First-principles data

1. MgPtIn4 (I4/mcm), (100) surface plane, 10.3 Å thick layer: DFT-HSE06 computed energy gap 0.0 eV
2. TaWMo2 (Imm2), neutral N interstitial, 36-atom cell: HSE03 density of states within about 0.4 eV of the Fermi energy 0.393 states/eV per atom
3. BaCuBi (P-6m2), Ag replacing Cu (AgCu), 1 out of 8: r2SCAN+SOC density of states within about 0.4 eV of the Fermi energy 0.287 states/eV per atom
4. MgLa2Pt3Sn4 (C222), Zn replacing Sn (ZnSn) (site 3 of 3), 1 out of 12: PET-OMAD-S (machine-learned potential) energy of substitution 0.6 eV
5. Pt2Cu2Al (R-3m), neutral Al monovacancy (VAl), 35 atoms per supercell: DFT-HSE06 density of states within about 0.4 eV of the Fermi energy 0.386 states/eV per atom
6. Sr3P2 (strontium phosphide) (P-3m1): DFT-PBEsol a 5.084 Å, unit-cell parameter c 6.577 Å, density ρ 3.663 g/cm3, mean nearest-neighbour distance 3.056 Å, shortest interatomic distance d_min 3.005 Å; vs observed: Sr3P2 (phase not stated): density 2.68 g/cm³
7. CsCdAs, (100) surface slab, film thickness ~9 Å, plane indexed on the ordered lattice, Bi replacing the outermost As atoms: HISS computed minimum direct band gap 0.747 eV
8. Sc3RuCo2Sn3 (P-62m), (10-10) surface plane, 19.2 Å thick layer: DFT-PBEsol mean nearest-neighbour distance 2.649 Å, vertical distance between the film's topmost and bottommost nuclei 17.33 Å, shortest interatomic distance d_min 2.564 Å
9. MgZn3SSe3 (Cm), neutral Mg antisite on the Zn site (MgZn) (site 1 of 3), 32 atoms per supercell: DFT-PBEsol computed max. energy gap near EF 1.745 eV, computed ε(lowest unoccupied) − ε(highest occupied) 1.745 eV
10. Ca2Pd4CuAs3 (P-4m2), neutral Ca antisite on the Pd site (CaPd) (site 2 of 3), 30 atoms per supercell: BEEF-vdW density of states within about 0.4 eV of the Fermi energy 0.408 states/eV per atom
11. RhPt2Ni5 (I4/mmm): DFT-HSE06 (remark: doubtful: it includes the strain energy of another functional's geometry) formation energy per atom -0.3 eV/atom
12. Al6As5Sb (C222), neutral Al vacancy (next to 3 As and 1 Sb), 24-atom cell, from the pure elements: SCAN+rVV10 energy of formation 3.7 eV
13. Pt3SeS5 (Cm): rev-vdW-DF2 (remark: doubtful: it includes the strain energy of another functional's geometry) formation energy per atom -0.5 eV/atom
14. Sc3Mn2PdGe3 (Amm2), (010) surface plane, 11.3 Å thick layer: DFT-HSE06 (remark: not the ground state) computed energy gap 0.0 eV
15. Hf4CrN3 (P6_3/mmc), Ti replacing Hf (TiHf) (3-fold site), 12.5% Ti doping: DFT (LDA) density of states within about 0.4 eV of the Fermi energy 0.570 states/eV per atom, spin polarisation in the vicinity of the Fermi level -5.33 %, total spin magnetic moment of the cell 4.304 Bohr magnetons, largest on-site spin moment 2.137 Bohr magnetons
16. ZrCu9In2 (R-3m), neutral Cu monovacancy (VCu) (site 2 of 3), 36 atoms per supercell: DFT-r2SCAN density of states within about 0.4 eV of the Fermi energy 0.456 states/eV per atom